Q: What does PET-OMat-S (machine-learned potential) give for Fe2CoPd3Ni2 (Amm2)?
A: The lowest optical phonon at the zone centre (negative if imaginary) is 95.36 cm⁻¹.

Task: estimate the GFN1-xTB (tight binding) result for monoclinic GeSi$_{2}$ (C2/m).
Answer: lowest optical phonon at the zone centre (negative if imaginary) 86.48 cm⁻¹

Q: What does PET-OMat-S (machine-learned potential) give for tetragonal ordered In$_{0.5}$Al$_{0.5}$AsN$_{2}$ (P$\bar{4}$m2)?
A: The lowest optical phonon at the zone centre (negative if imaginary) is -232.6 cm⁻¹.

Q: What does PET-MAD-S 1.6 (machine-learned potential) give for rhombohedral SnCaNCl (R3m)?
A: The lowest optical phonon at the zone centre (negative if imaginary) is 82.73 cm⁻¹.

Q: What does SevenNet-0+D3(BJ) (machine-learned potential) give for trigonal ordered GaSe$_{0.625}$S$_{0.375}$ (P3m1)?
A: The lowest optical phonon at the zone centre (negative if imaginary) is 11.22 cm⁻¹.

Q: What does PET-MAD-S 1.6 (machine-learned potential) give for orthorhombic Nb$_{2}$TaC$_{3}$ (Immm)?
A: The lowest optical phonon at the zone centre (negative if imaginary) is 57.11 cm⁻¹.

Task: estimate the SevenNet-0 (machine-learned potential) result for orthorhombic ordered Ba$_{0.5}$Ca$_{0.5}$ZrO$_{3}$ (Amm2).
Answer: lowest optical phonon at the zone centre (negative if imaginary) -48.09 cm⁻¹

Task: estimate the GGA-PBEsol result for InBPSb (R3m) (at 3 GPa).
Answer: lowest optical phonon at the zone centre (negative if imaginary) 58.62 cm⁻¹

Task: estimate the PET-OMAD-S (machine-learned potential) result for hexagonal B$_{3}$Ta$_{3}$N$_{8}$ (P$\bar{6}$).
Answer: lowest optical phonon at the zone centre (negative if imaginary) -361.2 cm⁻¹

Task: estimate the r²SCAN result for trigonal SnCdSeTe (P3m1).
Answer: lowest optical phonon at the zone centre (negative if imaginary) 45.30 cm⁻¹

Task: estimate the PET-OMat-S (machine-learned potential) result for orthorhombic Al$_{2}$GaSb$_{3}$ (Imm2).
Answer: lowest optical phonon at the zone centre (negative if imaginary) 62.13 cm⁻¹

Task: estimate the MEAM (force field) result for hcp nickel (+0.8% uniaxial strain along [1-100]).
Answer: lowest optical phonon at the zone centre (negative if imaginary) 156.9 cm⁻¹

Task: estimate the PET-OMAD-S (machine-learned potential) result for tetragonal Cd$_{2}$AsH (P4/mmm).
Answer: lowest optical phonon at the zone centre (negative if imaginary) 20.16 cm⁻¹

Q: What does r²SCAN give for AgIn (C2/m) (+1.5% biaxial strain in the (001) plane)?
A: The lowest optical phonon at the zone centre (negative if imaginary) is 56.17 cm⁻¹.

Q: What does PET-OMAD-S (machine-learned potential) give for Al3B3N5P (Amm2)?
A: The lowest optical phonon at the zone centre (negative if imaginary) is -289.8 cm⁻¹.

Q: What does GGA-PBEsol give for monoclinic ordered Ge$_{1.5}$Si$_{1.5}$N$_{4}$ (C2) (+1.6% uniaxial strain along [001])?
A: The lowest optical phonon at the zone centre (negative if imaginary) is 177.2 cm⁻¹ and the mean electronic relative permittivity is 5.250.

Q: What does GGA-PBEsol give for MoSiC2 (R3m)?
A: The lowest optical phonon at the zone centre (negative if imaginary) is 134.9 cm⁻¹.

Q: What does bond-order (force field) give for gallium arsenide (+4.5% shear strain between [110] and [001])?
A: The lowest optical phonon at the zone centre (negative if imaginary) is 304.3 cm⁻¹.

Q: What does CHGNet 0.3.0 (machine-learned potential) give for trigonal Sr$_{2}$GeMnO$_{6}$ (P$\bar{3}$m1) (remark: not the ground state)?
A: The lowest optical phonon at the zone centre (negative if imaginary) is 36.88 cm⁻¹.

Task: estimate the GGA-PBEsol result for tetragonal Ti$_{2}$RbCP (P4mm).
Answer: lowest optical phonon at the zone centre (negative if imaginary) 63.80 cm⁻¹

Q: What does GGA-PBEsol give for tetragonal tin diselenide (P4$_{2}$/mnm)?
A: The lowest optical phonon at the zone centre (negative if imaginary) is -77.61 cm⁻¹.

Q: What does SevenNet-0 (machine-learned potential) give for Al4Sb3As (P-43m)?
A: The lowest optical phonon at the zone centre (negative if imaginary) is 74.40 cm⁻¹.

Q: What does RPBE+D3 give for trigonal ordered InSe$_{0.5}$S$_{0.5}$ (P$\bar{3}$m1)?
A: The lowest optical phonon at the zone centre (negative if imaginary) is 22.19 cm⁻¹.

Task: estimate the PET-OMAD-S (machine-learned potential) result for monoclinic ordered Ge$_{0.75}$Si$_{0.25}$ (C2/m) (+0.8% biaxial strain in the (100) plane).
Answer: lowest optical phonon at the zone centre (negative if imaginary) 83.77 cm⁻¹

Task: estimate the rVV10 result for WMo3O12 (Pm).
Answer: lowest optical phonon at the zone centre (negative if imaginary) 45.82 cm⁻¹

Q: What does PBE+D3(BJ) give for cubic barium aluminum niobate (Fm$\bar{3}$m)?
A: The lowest optical phonon at the zone centre (negative if imaginary) is 134.2 cm⁻¹.

Task: estimate the PET-OMAD-S (machine-learned potential) result for rhombohedral Rh$_{2}$W$_{2}$C (R$\bar{3}$m).
Answer: lowest optical phonon at the zone centre (negative if imaginary) 82.88 cm⁻¹

Q: What does GGA-PBEsol give for BaAlGe (P-6m2) (remark: doubtful: the smearing may have much effect on the result)?
A: The lowest optical phonon at the zone centre (negative if imaginary) is 55.75 cm⁻¹.

Task: estimate the CHGNet 0.3.0 (machine-learned potential) result for Nb2O5 (Pmmn) (+1% uniaxial strain along [001]).
Answer: lowest optical phonon at the zone centre (negative if imaginary) 18.63 cm⁻¹

Q: What does PET-OMAD-S (machine-learned potential) give for cadmium telluride (-1.5% biaxial strain in the (001) plane)?
A: The lowest optical phonon at the zone centre (negative if imaginary) is 145.4 cm⁻¹.

Task: estimate the EAM (force field) result for hexagonal NiCo$_{2}$Cu (P$\bar{6}$m2).
Answer: lowest optical phonon at the zone centre (negative if imaginary) 85.14 cm⁻¹

Q: What does MACE-MPA-0 (machine-learned potential) give for Li2LaGa (Fm-3m)?
A: The lowest optical phonon at the zone centre (negative if imaginary) is 101.8 cm⁻¹.